| Crystal | Symmetry | Functional | ε(0) |
|---|---|---|---|
| NdAsSe | Pnma | r2SCAN+rVV10 | 20.5 |